formula  space group  system  method  remark  result
gaseous SnMeCl3  -  name: trichloro(methyl)tin  binary-encounter-Bethe (BEB) theory on Hartree-Fock orbitals with an ωB97M-V threshold  not checked against measurements  maximum total electron-impact ionization cross section 15.0 Å²; electron kinetic energy at the ionisation cross-section peak (E_peak) 70 eV
gaseous CrBr  -  -  PBE0-D3(BJ)  -  Cr-Br bond length (central atom to ligand) 2.339 Å; intrinsic atomic orbital partial charge on the central chromium 0.58 e; QTAIM atomic charge q(Cr) at the central atom 0.66 e
monoclinic HfO2  P21/c  B on Hf's site, charge +1, spin 1, about C1 symmetry, nucleus: Hf with 7 O at 2.03 to 2.20 Å, 4.39 Å from the atom with the most spin  HSE06  a lower, rearranged state exists; the isotropic part lacks core polarization  A_iso(¹⁷⁷Hf) -11.9 MHz; ¹⁷⁷Hf anisotropic hyperfine parameter b (A∥ = a + 2b) -0.37 MHz
neutral Zn atom interacting with a neutral Tl atom in vacuum  -  zero of energy at infinitely separated atoms, lowest electronic state obtained  scalar-relativistic r²SCAN  not checked against measurements; lacks spin-orbit coupling, which matters here  pair interaction energy at an interatomic distance of 1.8 Å 5.937 eV; pair interaction energy at an interatomic distance of 2 Å 2.223 eV; pair interaction energy at an interatomic distance of 2.2 Å 0.602 eV; pair interaction energy at an interatomic distance of 2.4 Å -0.080 eV; pair interaction energy at an interatomic distance of 2.6 Å -0.332 eV
Ca2Hg  Pnma  after r2SCAN structural relaxation, unit cell with b < a < c  PBEsol  -  Sharvin conductance per unit area through the (001) plane 0.256 ×10¹⁵ S/m²; Sharvin conductance per unit area through the (100) plane 0.269 ×10¹⁵ S/m²; Sharvin conductance per unit area through the (010) plane 0.437 ×10¹⁵ S/m²; Sharvin conductance per unit area through the (110) plane 0.402 ×10¹⁵ S/m²; Sharvin conductance per unit area through the (101) plane 0.270 ×10¹⁵ S/m²; Sharvin conductance per unit area through the (011) plane 0.412 ×10¹⁵ S/m²
C at the 22° (10 -9 -1 7)/(5 -11 6 7) asymmetric GB in hcp Ru  -  lowest-energy decoration found, 1.69 solute atoms per nm²  LAK + Landauer transport  the same calculation in r2SCAN missed its lab check on pure metals' clean boundaries; the solute changed the boundary's structure  RA_doped − RA_clean -0.019 fΩ m²; AR 0.645 fΩ m²; mean electron reflectance with the (10 -9 -1 7) grain as the incident side 50.1 %; mean electron reflectance with the (5 -11 6 7) grain as the incident side 51.2 %; Landauer conductance per unit area 0.7856 ×10¹⁵ S/m²
bare W(110)  -  C atom (in C2H5O; bonded to 2 H, O and C) of reacted Si(OEt)4 (split into C6H15O3Si (on W) and C2H5O (on W)), coverage 0.88 per nm²  RPBE ΔSCF on r²SCAN+rVV10 geometries  its lab check passed, but had no case like this; other products may be lower  BE(C 1s) relative to the Fermi edge with single-line experimental calibration 286.32 eV
Si(110), with one F on each top Si atom  -  etch step (*Si)SiF3 + *Si-F → *Si-*Si + SiF4(g) (SiF4 leaving, with a neighbour's F; once the site has reacted with 2 F2), 1.25 nm² cell  rev-vdW-DF2//r²SCAN+rVV10  r2SCAN+rVV10 missed its lab check on desorption; may include the relief of strain in an etched pit  reaction energy E_rxn with the separated products as the final state -1.02 eV; desorption energy E_des of the volatile product 0.23 eV
gas-phase reaction SbHCl2 → SbCl2 + H  -  -  a collision-limit estimate on ωB97M-V//PBE0-D3(BJ)  not checked against measurements  maximum possible log10 k∞ at 200 °C, k∞ in s⁻¹ -11.8; maximum possible log10 k∞ at 300 °C, k∞ in s⁻¹ -6.8; maximum possible log10 k∞ at 400 °C, k∞ in s⁻¹ -3.4
Rh3Te2  Cmcm  r2SCAN-relaxed structure, a < c < b  r²SCAN + SOC  -  average Fermi velocity 4.38 ×10⁵ m/s
gaseous SiF4  -  name: silicon tetrafluoride  ωB97M-V//ωB97X-D3(BJ)  unsure, as CCSD(T) disagrees; may be wrong, to judge by measurements  vertical IE 15.81 eV
gaseous BCl2(OMe2)  -  name: dichloro(dimethyl ether)boron  ωB97M-V//ωB97X-D3(BJ)  not checked against measurements  adiabatic EA (anion relaxes to weakly associated fragments) 2.22 eV